Simulation summary

[DD-RSH-CAM] Ga₄CdP₄S (R3m, #160), vacancy on the phosphorus sublattice (V_P), Wyckoff position 3a (0, 0, 0.05) (remark: further charges may be stable): (1+/3+) charge transition level above the VBM = 0.34 eV, (1+/3+) charge transition level below the CBM = 2.17 eV, (0/1+) charge transition level above the VBM = 1.46 eV, (0/1+) charge transition level below the CBM = 1.05 eV, (1-/0) charge transition level above the VBM = 1.53 eV, (1-/0) charge transition level below the CBM = 0.98 eV
[HSE06] GaInZnO₄ (R3m, #160), substitutional chromium impurity at the gallium site (Cr_Ga): (1+/2+) charge transition level above the VBM = 0.23 eV, (1+/2+) charge transition level below the CBM = 2.80 eV, (0/1+) charge transition level above the VBM = 1.58 eV, (0/1+) charge transition level below the CBM = 1.45 eV
[r2SCAN with HSE06 band edges] Al₂Cu₂TeSe₃ (C2, #5), substitutional silicon impurity at the aluminum site (Si_Al): (0/1+) charge transition level above the VBM = 1.57 eV, (0/1+) charge transition level below the CBM = 0.51 eV, (1-/0) charge transition level above the VBM = 1.65 eV, (1-/0) charge transition level below the CBM = 0.44 eV
[DD-RSH-CAM] ZnHgSe₂ (Pna2₁, #33), selenium-on-zinc antisite (Se_Zn): (1+/2+) charge transition level above the VBM = 0.46 eV, (1+/2+) charge transition level below the CBM = 1.00 eV, (0/1+) charge transition level above the VBM = 0.52 eV, (0/1+) charge transition level below the CBM = 0.94 eV